Simulation summary

Formula	Space group	Case	Functional	E_strained − E_unstrained [meV atom⁻¹]	Mean in-plane stress (negative in compression) [GPa]
tetragonal Hg4SSeTe2	I-4	(100) plane strained biaxially by +0.8%	Stillinger-Weber (force field)	0.716	0.463